First-principles data

HSE predicts that the N_O-Hf_Si complex in alpha-quartz silica (space group #154) (charge +1, spin 1, about C1 symmetry, nucleus: O with 2 Si at 1.59 to 1.62 Å, 2.72 Å from the atom with the most spin) has an a_iso(¹⁷O) of -0.84 MHz, an electron–nuclear dipolar coupling constant T for ¹⁷O (A∥ = A_iso + 2T) of -2.64 MHz, an oxygen-17 quadrupole coupling constant (QCC) of -5.25 MHz, an electric field gradient asymmetry parameter of 0.30, an atomic spin population (Voronoi partitioning) of 0.031 electrons and a local p-channel spin population (PAW-sphere projection) of 0.028 electrons. PBEsol on HSE06 geometries gives Mg on Ga's site next to Mg on Ga's site in beta-Ga2O3 (space group C2/m) (charge +1, spin 3/2, on the Ga site with 6 O at a mean 2.00 Å and the Ga site with 6 O at a mean 2.00 Å, about C1 symmetry, nucleus: O with 3 Ga at 1.89 to 2.01 Å, 4.05 Å from the atom with the most spin) an a_iso(¹⁷O) of -11.3 MHz, an electron–nuclear dipolar coupling constant T for ¹⁷O (A∥ = A_iso + 2T) of -14.5 MHz, an oxygen-17 quadrupole coupling constant (QCC) of -0.24 MHz and an atomic spin population (Voronoi partitioning) of 0.279 electrons. HSE gives the V_Al-Zn_Al complex in α-alumina (charge -1, spin 3/2, about C1 symmetry, nucleus: O with 3 Al at 1.87 to 1.94 Å, with the most spin) (remark: the ground state is unsure) an a_iso(¹⁷O) of -16.4 MHz, an electron–nuclear dipolar coupling constant T for ¹⁷O (A∥ = A_iso + 2T) of -40.6 MHz, an oxygen-17 quadrupole coupling constant (QCC) of -13.1 MHz, an electric field gradient asymmetry parameter of 0.22, an atomic spin population (Voronoi partitioning) of 0.783 electrons and a site-projected net spin of s character (PAW sphere) of 0.012 electrons. r2SCAN on HSE06 geometries gives Sc_Hf in polar orthorhombic hafnium oxide (space group #29) (charge +1, spin 1, about C1 symmetry, nucleus: O with 3 Hf at 2.06 to 2.16 Å, 2.67 Å from the atom with the most spin) (remark: a lower, rearranged state exists; the electron may be partly the host's own; in a test radical the isotropic part was over 25% off the all-electron value) an a_iso(¹⁷O) of -4.26 MHz and an electron–nuclear dipolar coupling constant T for ¹⁷O (A∥ = A_iso + 2T) of -5.41 MHz. r2SCAN on HSE06 geometries predicts that Mn_Zr in m-zirconia (charge +1, spin 2, about C1 symmetry, nucleus: O with 3 Zr at 2.05 to 2.19 Å, 4.1 Å from the atom with the most spin) (remark: in a test radical the isotropic part was over 25% off the all-electron value) has an a_iso(¹⁷O) of -2.13 MHz and an electron–nuclear dipolar coupling constant T for ¹⁷O (A∥ = A_iso + 2T) of -1.99 MHz. DD-PBE0 on HSE06 geometries predicts that La on Hf's site next to Mg on Hf's site in HfZrO4 (space group Pc) (polar orthorhombic phase, Hf and Zr in alternate (001) planes, charge 0, spin 1/2, about C1 symmetry, nucleus: O with 2 Hf at 2.08 to 2.14 Å, 1 O at 2.15 Å and 1 Zr at 2.22 Å, 2.15 Å from the atom with the most spin) (remark: a lower, rearranged state exists) has an a_iso(¹⁷O) of -58.5 MHz, an electron–nuclear dipolar coupling constant T for ¹⁷O (A∥ = A_iso + 2T) of -60.0 MHz, an oxygen-17 quadrupole coupling constant (QCC) of -5.05 MHz and an atomic spin population (Voronoi partitioning) of 0.365 electrons. r2SCAN on HSE06 geometries predicts that the H_i-Si_Hf complex in HfSiO4 (hafnium silicate) (space group #141) (charge +2, spin 1/2, about C1 symmetry, nucleus: O with 1 Si at 1.64 Å and 2 Hf at 2.16 to 2.23 Å, 2.5 Å from the atom with the most spin) (remark: in a test radical the isotropic part was over 25% off the all-electron value) has an a_iso(¹⁷O) of -25.8 MHz and an electron–nuclear dipolar coupling constant T for ¹⁷O (A∥ = A_iso + 2T) of -23.6 MHz. r2SCAN on HSE06 geometries predicts that the Y_La-Hf_La complex in hexagonal lanthanum oxide (space group #164) (charge 0, spin 1/2, about C1 symmetry, nucleus: O with 1 Y at 2.22 Å and 3 La at 2.34 to 2.38 Å, 4.45 Å from the atom with the most spin, mean of 2 alike) (remark: in a test radical the isotropic part was over 25% off the all-electron value) has an a_iso(¹⁷O) of -4.89 MHz and an electron–nuclear dipolar coupling constant T for ¹⁷O (A∥ = A_iso + 2T) of -3.89 MHz.